{"formula": "(Y, F) co-doped anatase TiO2 (2 Y_Ti + 2 F_O in 8 f.u.)", "case": "energetically most favorable arrangement found, stress-free (P-1), referred to the ideal anatase cell with a ≤ b", "xc": "DFT-LDA", "remark": "the same calculation in r2SCAN+rVV10 missed its lab check; the anatase cell is partly reconstructed", "soft phonon frequency for polarization along a [cm-1]": 91, "ω_soft (E ∥ b) [cm-1]": 80, "soft-mode frequency along the c axis [cm-1]": 150, "ratio of the soft-mode dielectric strength to the ionic permittivity along a": 0.37, "soft-mode dielectric strength normalised to the sum over all polar phonons (E ∥ b)": 0.32, "soft-mode fraction of the ionic dielectric tensor component ε_ion,cc": 0.17}
{"formula": "perovskite SrTiO3 with 1 Zn and 2 Nb both substituting for Ti per 8 formula units", "case": "lowest-energy configuration found, zero stress, space group P1, pseudocubic axes with a ≤ b ≤ c", "xc": "r²SCAN+rVV10", "remark": "not checked against measurements; functionals give different space groups; omits the quantum motion that keeps real SrTiO3 non-polar; includes local shifts around the defects", "site-averaged Ti polar displacement δ_a [Å]": 0.027, "average polar displacement of Ti along b [Å]": 0.022, "average polar displacement of Ti along c [Å]": 0.052}
{"formula": "gaseous CH2ClI", "case": "name: chloroiodomethane", "xc": "ωB97M-V//ωB97X-D3(BJ)", "I(5p) character of the hole left by vertical ionisation [%]": 96, "r.m.s. radius of the orbital that loses an electron on vertical ionisation [Å]": 1.5}
{"formula": "reaction SiF* + H* → HF* + Si* on Mo/Si-terminated tetragonal MoSi2(110)", "xc": "r²SCAN+rVV10//rev-vdW-DF2", "remark": "not checked against measurements", "ΔE of reaction with adsorbates at infinite separation [eV]": 1.08}
{"formula": "amorphous HfO2 with a surface OH density of 6.7 nm⁻²", "case": "C atom (in C3H7Cl2Si; bonded to 2 H and 2 C) of reacted Si(nPr)Cl3 (split into C3H7Cl2Si (on O) and Cl (on Hf)), surface coverage 0.84 nm⁻²", "xc": "HSE06 ΔSCF on r²SCAN+rVV10 geometries", "remark": "its lab check passed, but had no case like this; one small patch, and a learned potential made the glass; other products may be lower", "E_B(C 1s) (adsorbate-free surface E_vac = 0, calibrated to one experimental line) [eV]": 289.62}
{"formula": "the reactant complex of the gas-phase ligand exchange In(CH3)3 + Zn(C2H5)2 → In(C2H5)(CH3)2 + Zn(C2H5)(CH3)", "case": "singlet", "xc": "r²SCAN-D4//ωB97X-D3(BJ)", "remark": "not checked against measurements", "H_rel (298 K, separated reactants as zero) [kJ/mol]": -31.9}
{"formula": "bond cleavage in Ta(NH2)F3* yielding Ta(NH)F3* + H* on ε-TaN(10-11) terminated by N atoms", "xc": "r²SCAN+rVV10//rev-vdW-DF2", "remark": "the same calculation in rev-vdW-DF2 missed its lab check", "activation energy from the adsorbed reactant [eV]": 1.16}
{"formula": "substrate-free 1L 2H-MoSe2 with one O adatom", "xc": "rev-vdW-DF2", "remark": "the same atoms are lower as another defect; not checked against measurements", "binding energy of the free neutral atom to the sheet (positive if bound) [eV]": 2.84}
{"formula": "bare Co(0001)", "case": "reaction Hf(NMe2)4 → Hf(NMe2)3* + NMe2* (Hf(NMe2)4 = tetrakis(dimethylamido)hafnium) at a full inhibitor layer of bis(dimethylamino)dimethylsilane (bound by SiMe2(NMe2)2 → SiC6H17N2* + ½ H2; 0.7 per nm²), 1.47 nm² cell, gas at 10 Pa", "xc": "transition-state theory on rev-vdW-DF2//r²SCAN+rVV10", "remark": "not checked against measurements; an unconfirmed saddle; the inhibitors move aside, over an unknown barrier; the product can fall back, so it assumes a further step that takes 1 s; with estimated vibrations", "log10(net TOF / s⁻¹) at 150 °C, without competing reactions": 3.5, "log10(net TOF / s⁻¹) at 250 °C, without competing reactions": -0.5, "log10(net TOF / s⁻¹) at 350 °C, without competing reactions": -3.3}
{"formula": "trigonal Ta2C", "sg": "No. 164", "case": "Si(i) center", "xc": "r2SCAN meta-GGA", "remark": "not checked against measurements; it pushes an atom of C off its site", "heat of solution of Si from bulk silicon [eV]": 4.04}
{"formula": "amorphous gallium zinc oxide with an atomic Ga:Zn ratio of 1:1", "case": "Zn atom (bonded to 4 O; 3.76 Å from the defect) at an O vacancy (charge 0; the missing O was bonded to 1 Ga and 2 Zn; nearest metals Ga at 1.4 Å, Zn at 1.6 Å, Zn at 2.2 Å, Ga at 3.1 Å and Ga at 3.5 Å)", "xc": "LAK on r²SCAN geometries", "remark": "such values missed their lab check; a learned potential made the glass", "⁶⁷Zn quadrupolar coupling constant C_Q [MHz]": 24.2}
{"formula": "clean W(110) surface", "case": "tetrakis(dimethylamido)hafnium adsorbed on a full inhibitor layer of benzaldehyde (bound by benzaldehyde → C7H5O* + ½ H2; 2.0 per nm²), slab cell with a surface area of 1.48 nm²", "xc": "r²SCAN+rVV10", "closest approach of the molecule's Hf to any inhibitor O atom [Å]": 2.56, "z-position of the precursor Hf relative to the top heavy atom of the undisturbed layer [Å]": 2.2, "net Bader charge of the adsorbed molecule [e]": 0.12}
{"formula": "gaseous BH3(NH3)", "case": "name: amminetrihydridoboron", "xc": "ωB97M-V without VV10//ωB97X-D3(BJ)", "remark": "not checked against measurements", "static isotropic electronic polarizability α_iso [Å3]": 4.76}
{"formula": "wurtzite AlN", "sg": "P63mc", "case": "B on Al's site next to interstitial N, in its lowest form at each charge", "xc": "HSE06 hybrid DFT", "remark": "not checked against measurements", "acceptor ionization energy (0/−) [eV]": 2.72, "shift per unit pressure of the (0/-1) defect level measured from the valence band edge, E_T − E_V [meV/GPa]": 3, "pressure coefficient of the (0/-1) transition level relative to the conduction band, as depth below the CBM [meV/GPa]": 41}
{"formula": "amorphous 1:1:2 indium-gallium-zinc oxide", "case": "O atom (bonded to 2 Ga and 1 Zn at 1.83 to 2.11 Å), pristine structure from quench run 6", "xc": "HSE06 on r²SCAN geometries", "remark": "such values missed their lab check; a learned potential made the glass", "¹⁷O QCC (C_Q) [MHz]": -4.24}
{"formula": "rhombohedral LiNbO3", "sg": "No. 161", "case": "Si(O) center, under the most favourable growth conditions for the dopant, Δμ_Si = -1.95 eV and Δμ_O = -3.56 eV relative to the elemental phases", "xc": "r²SCAN with HSE06 band edges", "remark": "an unsure finite-size correction; not checked against measurements", "E_form at the VBM (q = +6) [eV]": -18.49, "midgap formation energy [eV]": -3.40}
{"formula": "layer of atomic N on the Al-terminated RuAl(100) surface", "case": "nitrogen coverage 5.6 nm⁻²", "xc": "BEEF-vdW on rescaled rev-vdW-DF2 geometries", "remark": "the same calculation in rev-vdW-DF2 missed its lab check on pure metals", "mean adsorption energy per N atom (N taken from gaseous NH3 minus 3/2 H2, negative if exothermic) [eV]": 0.30}
{"formula": "gas-phase reaction In(OMe)3 + H2S → In(OMe)2(SH) + MeOH", "xc": "transition-state theory on ωB97M-V//PBE0-D3(BJ)", "remark": "not checked against measurements; the reactants first form a complex; the barrier from the reactants' complex may be much higher", "log10 of the pseudo-first-order rate coefficient (s⁻¹) at 300 °C under 100 Pa of the co-reactant": 6.1, "log10 of the pseudo-first-order rate coefficient (s⁻¹) at 400 °C under 100 Pa of the co-reactant": 5.6}
{"formula": "diamond (C)", "case": "F(C) center, charge state q = 0, spin S = 1/2, defect density 1×10²⁰ cm⁻³", "xc": "HSE06 (partly with r²SCAN force constants) + T-matrix and Boltzmann transport", "remark": "the same calculation in r2SCAN missed its lab check; leaves out scattering by the defect's spin or reorientation; from a small supercell, whose images affect the defect strongly", "average inverse phonon lifetime due to defects at 4 THz [ns⁻¹]": 0.53, "average inverse phonon lifetime due to defects at 6 THz [ns⁻¹]": 3.7, "average inverse phonon lifetime due to defects at 8 THz [ns⁻¹]": 34, "average inverse phonon lifetime due to defects at 12 THz [ns⁻¹]": 160, "average inverse phonon lifetime due to defects at 16 THz [ns⁻¹]": 130, "average inverse phonon lifetime due to defects at 24 THz [ns⁻¹]": 120}
{"formula": "tetragonal TiAl", "sg": "No. 123", "case": "Ti randomly substituted for Al, defect-to-lattice-site ratio 2.9:100, corresponding to 6% of the aluminum positions", "xc": "DFT (PBEsol)", "minimum Al–Al nearest-neighbor distance [Å]": 2.78, "d_min(Al–Ti) [Å]": 2.78, "minimum Ti–Ti nearest-neighbor distance [Å]": 2.74}
{"formula": "bare MgO(100) slab", "case": "etch step PF3(g) → F (on 2 Mg) + PF2 (on 2 Mg and 1 O) (PF3 breaking its P-F bond), 1.41 nm² slab model", "xc": "HSE06-D3(BJ)//r²SCAN+rVV10", "remark": "not checked against measurements; the path starts from an adduct; the saddle covers only a later part of the step; the saddle may be that of another motion", "activation energy relative to the start of the reaction path [eV]": 1.09, "E(TS) − E(separated reactants) [eV]": -0.35}
{"formula": "cyclo-CH2CH2CH2CH2CH2CH2CH2CH2_ads at the Rh(211) surface", "xc": "rev-vdW-DF2", "shortest interfacial H–Rh bond, adsorbate H to surface Rh [Å]": 2.01, "longest intra-adsorbate C-C bond length [Å]": 1.54}
{"formula": "Al (aluminium)", "sg": "Fm-3m", "case": "Bi on Al's site at the intrinsic stacking fault on (111)", "xc": "PBEsol on rescaled r²SCAN geometries (VASP)", "remark": "not checked against measurements", "ΔE_seg (site adjacent to the fault plane, nearest position, negative = segregation favored) [eV]": -0.156}
{"formula": "gas-phase dissociative ionization e⁻ + Nb(NEt2)3 → Nb(NEt2)2⁺ (rearranged) + NEt2 + 2 e⁻", "xc": "r²SCAN-D4//ωB97X-D3(BJ)", "remark": "not checked against measurements", "thermodynamic threshold energy at 0 K [eV]": 8.42}
{"formula": "clean Mo(110) surface", "case": "N atom (in C6H14N; bonded to 2 C, and to 2 Mo of the surface) of the adsorbed product of the step SiH3(NiPr2) → SiH3* + NiPr2*, surface coverage 0.89 nm⁻²", "xc": "r²SCAN+rVV10", "remark": "the product may have lower forms", "d(N–C) [Å]": 1.49, "distance from N to the nearest surface Mo atom [Å]": 2.22, "d_max(N–Mo_surf) [Å]": 2.24, "height above the topmost non-hydrogen atom of the adsorbate-free surface [Å]": 1.9}
{"formula": "fluorite CeO2", "case": "Cl(i) center", "xc": "G0W0@r²SCAN + r²SCAN relaxation energies", "remark": "a lower state may be missing; r2SCAN misplaces the host's 4f levels; an unsure finite-size correction; the host's gap may be too narrow; not converged with the cell's size; not checked against measurements", "E(5+/3+) - E_VBM [eV]": 0.33}
{"formula": "the gas-phase dissociation Bi(OH)⁻ → Bi + OH⁻", "xc": "ωB97M-V//ωB97X-D3(BJ)", "remark": "not checked against measurements", "dissociation energy D_0 [eV]": 2.25}
{"formula": "uncovered (111) face of CoSi2 with a terminal silicon–cobalt–silicon trilayer", "case": "Cl atom (bonded to S; one of 2 alike) of intact adsorbed SOCl2, surface coverage 0.91 nm⁻²", "xc": "r²SCAN ΔSCF on r²SCAN+rVV10 geometries", "remark": "its lab check passed, but had no case like this; at best metastable, as a reacted form is lower", "Cl 2p3/2 core-level binding energy relative to E_F (calibrated against one experimental peak) [eV]": 197.83}
{"formula": "gaseous AlMe(OH)", "case": "name: hydroxo(methyl)aluminium", "xc": "PBE0-D3(BJ)//ωB97X-D3(BJ)", "remark": "not checked against measurements", "VIE [eV]": 7.52, "adiabatic ionization energy [eV]": 6.68, "vertical electron affinity EA_v [eV]": 0.71, "EA (adiabatic) [eV]": 0.95, "first VDE of the corresponding monoanion [eV]": 1.17}
{"formula": "Tb-doped m-Hf0.5Zr0.5O2 (P21/c), 12.5 cat% Tb, with 3.12% compensating O vacancies", "case": "fully relaxed, single Hf14Zr14Tb4O62 SQS", "xc": "r²SCAN+rVV10", "effective coordination number (ECN) of O": 3.4, "mean interatomic distance from O to its bonded neighbors [Å]": 2.142}
{"formula": "amorphous 3:1:2 indium-gallium-zinc oxide", "case": "O atom (neighbours Zn at 2.01 Å (which has 4 O), In at 2.14 Å (5 O), In at 2.21 Å (6 O), In at 2.23 Å (5 O)), quenched structure 4, no defects, broadening of 1 eV, energy axis shifted so the ZnO peak matches experiment", "xc": "r²SCAN with half a core hole", "remark": "not checked against measurements; a learned potential made the glass", "X-ray absorption cross-section σ at O K-edge peak 1 of 3 [Mb]": 0.95, "O K-edge absorption cross section at the 2nd of 3 peaks [Mb]": 0.93, "peak absorption cross section σ_peak at the oxygen K edge (3rd peak out of 3) [Mb]": 0.71}
{"formula": "diamond cubic Si", "case": "Ag(Si) center, charge -1, spin 1, about C3v symmetry, nucleus: Si with 4 Si at 2.32 to 2.36 Å, 3.82 Å from the atom with the most spin, mean of 3 alike", "xc": "PBEsol on HSE06 geometries", "remark": "the ground state is unsure; the isotropic part lacks core polarization", "²⁹Si Fermi contact term [MHz]": -5.37, "anisotropic HF interaction constant b for ²⁹Si (defined by A∥ = a + 2b) [MHz]": -1.22}